{"compound": "BaPt", "space_group": "P-6m2", "system": "(11-21) surface", "method": "DFT (PBE)", "E_vac − EF [eV]": 2.1}
{"compound": "ReGa2Ge", "space_group": "P4_2/mnm", "method": "DFT (r2SCAN)", "calculated direct band gap [eV]": 0.41}
{"compound": "Li2MgO2", "space_group": "I212121", "method": "DFT (r2SCAN)", "calculated density [g/cm^3]": 2.35, "atomization energy per atom [eV atom⁻¹]": 4.37}
{"compound": "PbZr3Si4O16", "space_group": "Cm", "method": "r2SCAN+rVV10", "calculated VBM–CBM gap [eV]": 2.5}
{"compound": "Gd2Cu2In(001) surface", "space_group": "P4/mbm", "method": "RPBE", "RPBE adsorption energy of C [eV]": 2.08}
{"compound": "niobium-doped WS2 with a dopant concentration of 10^19.7 cm⁻³, annealed at 650 °C after growth at 675 °C, an anion share of 0.6 and a hydrogen partial pressure of 10^−0.5 bar", "method": "VASP (PBEsol with hybrid band edges)", "remark": "hydrogen from H2 or its compound with the anion, whichever gives it the lower chemical potential; an upper limit", "log10 of the compensating charge density in cm⁻³": 12}
{"compound": "wurtzite BP", "space_group": "P63mc", "system": "interstitial H", "method": "the study of a defect (r2SCAN, against HSE06's band edges)", "E_f(defect) at EF = (EV + EC)/2 for the most favorable chemical potentials [eV]": 3.35}
{"compound": "KBiO2(010) surface", "space_group": "C2/c", "method": "band alignment in G0W0 (on r2SCAN's bands)", "G₀W₀ ionisation potential (IP) [eV]": 4.85, "G0W0 electron affinity of the most stable surface [eV]": 1.62}
{"compound": "OsRhPt7Au", "space_group": "Pm", "method": "DFT (r2SCAN)", "enthalpy of formation [eV atom⁻¹]": 0.1}
{"compound": "barium hexafluoronickelate(IV)", "space_group": "R-3m", "method": "r2SCAN+U", "enthalpy of formation [eV atom⁻¹]": -2.7}
{"compound": "CuGeCl3", "space_group": "R3", "method": "hybrid DFT (HSE06)", "calculated VBM–CBM gap [eV]": 3.2}
{"compound": "γ-zirconium monohydride(101) surface", "space_group": "P4_2/mmc", "method": "r2SCAN+rVV10", "specific surface energy [J/m^2]": 1.8}
{"compound": "LaCuBi2", "space_group": "P4/nmm", "method": "DFT (PBEsol)", "calculated VBM–CBM gap [eV]": 0.0}
{"compound": "tetragonal dimolybdenum boride(211) surface", "method": "DFT (PBE)", "E_vac − EF [eV]": 4.7}
{"compound": "InGaF6", "space_group": "R-3", "method": "DFT (r2SCAN)", "enthalpy of formation [eV atom⁻¹]": -2.9}
{"compound": "CsBa2Sn6", "space_group": "P-3m1", "method": "DFT (PBE)", "net magnetic moment μ [μ_B/atom]": 0.0}
{"compound": "zinc hexathiohypodiphosphate", "space_group": "C2/m", "method": "hybrid DFT (HSE06)", "calculated direct band gap [eV]": 3.51}
{"compound": "EuHfP2", "space_group": "R-3m", "method": "DFT (r2SCAN)", "calculated density [g/cm^3]": 7.63, "signed distance to the hull of all other phases (positive above) [meV atom⁻¹]": -134, "atomization energy per atom [eV atom⁻¹]": 5.35, "density of states at the Fermi energy [per eV per atom]": 0.48}
{"compound": "HgZnSeS", "space_group": "P3m1", "system": "(11-20) surface", "method": "r2SCAN+rVV10", "specific surface energy [J/m^2]": 0.4}
{"compound": "Hf2CuCd", "space_group": "P4mm", "method": "DFT (r2SCAN)", "net magnetic moment μ [μ_B/atom]": 0.0}
{"compound": "tetrakis(dimethylamido)titanium(IV) at 250 °C", "method": "B3LYP-D3(BJ) energies with OrbMol vibrations in transition-state theory and a hole-coating simulation", "log10 of the fractional coverage of the slower surface": -3.50}
{"compound": "2H-tin(IV) sulfide", "space_group": "P-3m1", "lab value": "density = 4.49 g/cm³, cohesive energy = 3.49 eV per atom (heats of formation)", "method": "r2SCAN+rVV10", "calculated density [g/cm^3]": 4.39, "signed distance to the hull of all other phases (positive above) [meV atom⁻¹]": -86, "atomization energy per atom [eV atom⁻¹]": 3.73}
{"compound": "KNaBa2V2O8", "space_group": "P-3m1", "method": "DD-r2SCANH with spin-orbit coupling", "calculated VBM–CBM gap [eV]": 7.1}
{"compound": "trisodium vanadate", "space_group": "R3c", "lab value": "Na3VO4 (cubic): density = 2.722 g/cm³", "method": "DFT (r2SCAN)", "calculated density [g/cm^3]": 2.75, "signed distance to the hull of all other phases (positive above) [meV atom⁻¹]": 27, "atomization energy per atom [eV atom⁻¹]": 4.72}
{"compound": "Cs2LiLuCl6", "space_group": "Fm-3m", "method": "r2SCAN+rVV10", "calculated density [g/cm^3]": 4.01, "signed distance to the hull of all other phases (positive above) [meV atom⁻¹]": -27, "atomization energy per atom [eV atom⁻¹]": 4.08}
{"compound": "α-germanium monoselenide", "method": "r2SCAN+D4", "net magnetic moment μ [μ_B/atom]": 0.0}
{"compound": "TlNbOCl4", "space_group": "C2", "method": "r2SCAN+rVV10", "enthalpy of formation [eV atom⁻¹]": -1.8}
{"compound": "inverse perovskite Ba3PbO", "method": "DFT (r2SCAN)", "net magnetic moment μ [μ_B/atom]": 0.0}
{"compound": "Li3Ba4SiP2", "space_group": "Pm", "method": "DFT (r2SCAN)", "atomic volume [A^3/atom]": 32}
{"compound": "RbLaNb2O7", "space_group": "Imma", "method": "DFT (r2SCAN)", "calculated VBM–CBM gap [eV]": 2.4}
{"compound": "H in the W matrix with 10 ppm Hf solute at a temperature of 295 °C", "method": "PBE with harmonic transition-state theory and trapping", "log10 of the effective diffusion coefficient in m² s⁻¹": -8.446, "log10 of the permeability in mol m⁻¹ s⁻¹ Pa^(−1/2)": -17.60}
{"compound": "PbNbSe2", "space_group": "P-6m2", "method": "r2SCANh", "calculated VBM–CBM gap [eV]": 0.0}